{"formula": "Ta₅Al₃", "sg": "Cmmm, no. 65", "case": "Ti at the Ta position (TiTa) (site 1 of 3), 1 in 20", "xc": "PBEsol", "density of electronic states g(E) within roughly 0.4 eV on either side of the Fermi level [states/eV per atom]": 0.637}
{"formula": "Mo₂NiPd₁₁Zn₂", "sg": "I4/mmm, no. 139", "xc": "PBEsol", "density of electronic states g(E) within roughly 0.4 eV on either side of the Fermi level [states/eV per atom]": 0.630, "energy relative to the composition-weighted average of MoPd₆Zn and MoNi₆Zn in their P4/mmm forms [meV per atom]": -2.697}
{"formula": "Sr₂PtPd₃", "sg": "R3̄m, no. 166", "case": "neutral vacant Pd site (VPd), 24-atom cell", "xc": "r2SCAN+D3(BJ)-ATM", "density of electronic states g(E) within roughly 0.4 eV on either side of the Fermi level [states/eV per atom]": 0.395}
{"formula": "ordered BaMg₀.₅Zn₁.₅Si₂", "sg": "P4̄m2, no. 115", "case": "Pb at the Si position (PbSi) (site 1 of 3), 5% Pb", "xc": "LDA", "remark": "doubtful", "density of electronic states g(E) within roughly 0.4 eV on either side of the Fermi level [states/eV per atom]": 0.227}
{"formula": "La₃Pt₄Ge₂", "sg": "C2/m, no. 12", "case": "neutral vacant La site (VLa) (site 2 of 2), 27-atom cell", "xc": "BLYP", "density of electronic states g(E) within roughly 0.4 eV on either side of the Fermi level [states/eV per atom]": 0.677}
{"formula": "MgZr₆Sn", "sg": "P6̄m2, no. 187", "xc": "PBEsol", "density of electronic states g(E) within roughly 0.4 eV on either side of the Fermi level [states/eV per atom]": 0.908}
{"formula": "MnPd₁₄Cu", "sg": "P4/mmm, no. 123", "case": "neutral vacant Pd site (VPd) (site 2 of 5), 32-atom cell", "xc": "r²SCAN", "density of electronic states g(E) within roughly 0.4 eV on either side of the Fermi level [states/eV per atom]": 1.071, "spin polarisation near the Fermi level [%]": -18.77, "net spin magnetisation per cell [μ_B]": 16.85, "maximum local spin moment [μ_B]": 4.287}
{"formula": "La₅In₃", "sg": "I4/mcm, no. 140", "xc": "r2SCAN+SOC", "density of electronic states g(E) within roughly 0.4 eV on either side of the Fermi level [states/eV per atom]": 1.013}
{"formula": "LuCo3B2", "sg": "P6/mmm", "case": "neutral H interstitial, 36-atom cell", "xc": "optB88-vdW", "density of electronic states g(E) within roughly 0.4 eV on either side of the Fermi level [states/eV per atom]": 0.563}
{"formula": "Sr₃PtSn₃", "sg": "P1̄, no. 2", "xc": "r2SCAN+SOC", "density of electronic states g(E) within roughly 0.4 eV on either side of the Fermi level [states/eV per atom]": 0.402}
{"formula": "4Hb-TaS₂", "case": "Zn at the Ta position (ZnTa) (site 2 of 2), 1 in 12", "xc": "r2SCAN+D3(BJ)-ATM", "density of electronic states g(E) within roughly 0.4 eV on either side of the Fermi level [states/eV per atom]": 0.455}
{"formula": "Zr₂TiC₂", "sg": "C2/m, no. 12", "xc": "r2SCAN+SOC", "density of electronic states g(E) within roughly 0.4 eV on either side of the Fermi level [states/eV per atom]": 0.441}
{"formula": "cubic perovskite BaMoO₃", "case": "Ca at the Mo position (CaMo), 1 in 8", "xc": "rev-vdW-DF2", "density of electronic states g(E) within roughly 0.4 eV on either side of the Fermi level [states/eV per atom]": 0.364}
{"formula": "Ta₄V₃", "sg": "P6/mmm, no. 191", "case": "neutral Ta antisite on the vanadium site (Ta_V), 28-atom cell", "xc": "HSE06", "density of electronic states g(E) within roughly 0.4 eV on either side of the Fermi level [states/eV per atom]": 0.680}
{"formula": "SrMg₄La₅", "sg": "P4/mmm, no. 123", "case": "Zr at the La position (ZrLa) (8-fold site), 1 in 20", "xc": "HSE06", "density of electronic states g(E) within roughly 0.4 eV on either side of the Fermi level [states/eV per atom]": 0.895}
{"formula": "Cu₂SnTe₃", "sg": "Cm, no. 8", "case": "Ru at the Sn position (RuSn), 1 in 5", "xc": "PBEsol", "density of electronic states g(E) within roughly 0.4 eV on either side of the Fermi level [states/eV per atom]": 0.289}
{"formula": "K₃N", "sg": "P6₃/mcm, no. 193", "case": "P at the N position (PN), 1 in 6", "xc": "r²SCAN", "density of electronic states g(E) within roughly 0.4 eV on either side of the Fermi level [states/eV per atom]": 0.774}
{"formula": "ScPd₅Te", "sg": "P4/mmm, no. 123", "case": "neutral C interstitial (Cᵢ), 28-atom cell", "xc": "HISS", "density of electronic states g(E) within roughly 0.4 eV on either side of the Fermi level [states/eV per atom]": 0.303}
{"formula": "HfZr2Cr2N5", "sg": "C2/m", "case": "neutral Zr vacancy, 30-atom cell", "xc": "r2SCAN-L", "density of electronic states g(E) within roughly 0.4 eV on either side of the Fermi level [states/eV per atom]": 0.253, "spin polarisation near the Fermi level [%]": -9.59, "net spin magnetisation per cell [μ_B]": 14.95, "maximum local spin moment [μ_B]": 2.609}
{"formula": "Ti₃C₂As", "sg": "P6₃/mmc, no. 194", "case": "Si at the C position (SiC), 1 in 16", "xc": "LDA", "density of electronic states g(E) within roughly 0.4 eV on either side of the Fermi level [states/eV per atom]": 0.440}
{"formula": "Zr₄C₃O", "sg": "Cmmm, no. 65", "xc": "r²SCAN", "density of electronic states g(E) within roughly 0.4 eV on either side of the Fermi level [states/eV per atom]": 0.243}
{"formula": "ZrCuGeAs", "sg": "P4/nmm", "case": "Ag substituting for Cu, 1 in 8", "xc": "r2SCAN+rVV10", "density of electronic states g(E) within roughly 0.4 eV on either side of the Fermi level [states/eV per atom]": 0.161}
{"formula": "BaYP₂O₈", "sg": "P3̄m1, no. 164", "case": "S at the P position (SP), 1 in 6", "xc": "MS0", "density of electronic states g(E) within roughly 0.4 eV on either side of the Fermi level [states/eV per atom]": 0.658}
{"formula": "Ba₄Cu₃O₆Se", "sg": "Im3̄m, no. 229", "xc": "r2SCAN+rVV10", "density of electronic states g(E) within roughly 0.4 eV on either side of the Fermi level [states/eV per atom]": 0.156}